DFT results

According to PBE+rVV10L, δ-MoN (space group #186) has an electronic density of states near the Fermi level (within about 0.4 eV) of 0.407 states/eV per atom.
At the r2SCAN+rVV10 level, Co$_{2}$PtPd (space group #99) (-3.6% biaxial strain in the (110) plane) shows an electronic density of states near the Fermi level (within about 0.4 eV) of 0.814 states/eV per atom, a degree of spin polarisation around E$_{F}$ of -66.25 % and a maximum site-projected spin moment of 2.206 Bohr magnetons.
According to DFT-PBE, Nb$_{2}$CN (space group #164) (P-3m1 order with 8% unlike pairs) has an electronic density of states near the Fermi level (within about 0.4 eV) of 0.390 states/eV per atom.
At the WC level, Ti$_{2}$TaVO$_{8}$ (space group #25) shows an electronic density of states near the Fermi level (within about 0.4 eV) of 0.297 states/eV per atom, a degree of spin polarisation around E$_{F}$ of 51.56 % and a maximum site-projected spin moment of 1.278 Bohr magnetons.
At the DFT-PBEsol level, Ga3Al3Bi2N4 (space group Cm) shows an electronic density of states near the Fermi level (within about 0.4 eV) of 0.101 states/eV per atom.
At the DFT-PBEsol level, Al$_{3}$N$_{2}$P (space group #156) shows an electronic density of states near the Fermi level (within about 0.4 eV) of 0.130 states/eV per atom.
At the r2SCAN+D3(BJ)-ATM level, Ta$_{2}$Re$_{2}$S$_{5}$Te$_{3}$ (space group #8) shows an electronic density of states near the Fermi level (within about 0.4 eV) of 0.193 states/eV per atom.
At the DFT-PBE level, YScTa2Ga4As4 (space group C222) (+2% uniaxial strain along [100], other dimensions held) shows an electronic density of states near the Fermi level (within about 0.4 eV) of 0.438 states/eV per atom.
At the DFT-PBEsol level, HfZr2Ni3 (space group Amm2) (+3.6% uniaxial strain along [100]) shows an electronic density of states near the Fermi level (within about 0.4 eV) of 0.796 states/eV per atom.
According to DFT-PBEsol, layered perovskite Sr$_{2}$RuO$_{4}$ has an electronic density of states near the Fermi level (within about 0.4 eV) of 0.458 states/eV per atom.
At the DFT (LDA) level, WMoN$_{2}$ (space group #156) (+1.5% biaxial strain in the (0001) plane) shows an electronic density of states near the Fermi level (within about 0.4 eV) of 0.377 states/eV per atom and a mean in-plane stress σ$_{∥}$ (positive = tensile) of 9.486 GPa.
According to DFT-PBEsol, WMo5N6 (space group C2/m) has an electronic density of states near the Fermi level (within about 0.4 eV) of 0.462 states/eV per atom, a G$_{H}$ of 244.2 GPa and a Hill-averaged Young's modulus of 605.4 GPa.
At the DFT-PBEsol level, Si$_{8}$C$_{7}$Ge (space group #6) shows an electronic density of states near the Fermi level (within about 0.4 eV) of 0.073 states/eV per atom.
According to DFT-PBE, GaTaC$_{2}$ (space group #156) has an electronic density of states near the Fermi level (within about 0.4 eV) of 0.289 states/eV per atom.
At the DFT (LDA) level, FeCoNi2B4 (space group Pmm2) (Pmm2 order with 60% unlike pairs) shows an electronic density of states near the Fermi level (within about 0.4 eV) of 0.475 states/eV per atom, a degree of spin polarisation around E$_{F}$ of -8.29 % and a maximum site-projected spin moment of 1.313 Bohr magnetons.
At the DFT-PBEsol level, FeGeSi (space group #69) (+3% biaxial strain in the (001) plane) shows an electronic density of states near the Fermi level (within about 0.4 eV) of 0.510 states/eV per atom, a maximum site-projected spin moment of 1.156 Bohr magnetons, a ΔE vs. the undeformed cell of 24.81 meV atom⁻¹ and a mean in-plane stress σ$_{∥}$ (positive = tensile) of 9.671 GPa.
According to PBE+D3(BJ), Nb$_{2}$W$_{2}$SSe$_{7}$ (space group #156) (at 4 GPa) has an electronic density of states near the Fermi level (within about 0.4 eV) of 0.388 states/eV per atom.
At the DFT (LDA) level, Ca$_{3}$Au$_{8}$ (space group #229) (at 6 GPa) shows an electronic density of states near the Fermi level (within about 0.4 eV) of 0.415 states/eV per atom.
According to DFT-r2SCAN, HfTaSi (space group #62) has an electronic density of states near the Fermi level (within about 0.4 eV) of 0.459 states/eV per atom.
At the DFT-PBE level, CuZnO$_{2}$ (space group #129) shows an electronic density of states near the Fermi level (within about 0.4 eV) of 0.295 states/eV per atom.
At the DFT-PBE level, HfZrN$_{2}$ (space group #99) (+2% biaxial strain in the (001) plane, other dimensions held) (remark: doubtful) shows an electronic density of states near the Fermi level (within about 0.4 eV) of 0.316 states/eV per atom.
According to rev-vdW-DF2, WTa$_{3}$Se$_{2}$Te$_{6}$ (space group #156) (remark: doubtful) has an electronic density of states near the Fermi level (within about 0.4 eV) of 0.602 states/eV per atom.
According to PBE+D3(BJ), W$_{3}$SnSe$_{5}$Te$_{3}$ (space group #6) (-3% uniaxial strain along [010]) has an electronic density of states near the Fermi level (within about 0.4 eV) of 0.282 states/eV per atom, a ΔE vs. the undeformed cell of 8.857 meV atom⁻¹ and an applied uniaxial stress (σ > 0 for tension) of -4.190 GPa.
At the revTPSS level, TaMn$_{2}$ (space group #194) shows an electronic density of states near the Fermi level (within about 0.4 eV) of 1.398 states/eV per atom.